Ni5O6 [C2/m], (10-1) surface | r²SCAN | surface energy per unit area: 0.93 J/m^2
Li₆Ba₂Mg (2 0 1) surface [C2/m, no. 12] | r2SCAN+rVV10 | surface energy per unit area: 0.48 J/m^2
CuInI₄ (0 0 1) surface [I4̄, no. 82] | r2SCAN+rVV10 | surface energy per unit area: 0.24 J/m^2
Sc₂NiIr₅B₂ (1 1 1) surface [P4/mbm, no. 127], spin polarization neglected | r²SCAN | surface energy per unit area: 2.47 J/m^2
Ho₃CBi (1 1 0) surface [Pm3̄m, no. 221] | r2SCAN+rVV10 | surface energy per unit area: 1.25 J/m^2
CuCr2O4 [I41/amd], (001) surface | r2SCAN+U (remark: may be polar) | surface energy per unit area: 1.34 J/m^2
EuMg₂As₂ (0001) surface [P3̄m1, no. 164] | r²SCAN | surface energy per unit area: 0.72 J/m^2
GaAl2Sb3 [Cc], (101) surface | r2SCAN+rVV10 | surface energy per unit area: 0.74 J/m^2
Hf₂Pd₂Au (0 0 1) surface [Cmcm, no. 63] | r²SCAN (remark: perhaps lowered by a distortion) | surface energy per unit area: 1.64 J/m^2
Hf4PdAu [P4/mmm], (001) surface | r²SCAN | surface energy per unit area: 1.60 J/m^2
KCdAsO4 [Pnma], (100) surface | r²SCAN | surface energy per unit area: 0.61 J/m^2
Ti₄MnRu₃ (1 1 8) surface [P4/mmm, no. 123] | r²SCAN | surface energy per unit area: 2.75 J/m^2